First-principles data

According to PBE0-D3(BJ)//ωB97X-D3(BJ), gaseous GeBr2 (name: dibromogermylene) (remark: not checked against measurements) has an adiabatic ionisation potential (AIP) of 9.53 eV, an electron affinity at the fixed neutral geometry of 1.40 eV, an adiabatic electron affinity (AEA) of 1.65 eV and a vertical electron detachment energy of the anion of 1.82 eV.

At the r2SCAN+rVV10 level, Ti(NMe2)4 adsorbed on bare Co(0001) (coverage 0.68 per nm², intact) (remark: this method missed its lab check) shows an adsorption energy (negative if bound) of -2.46 eV.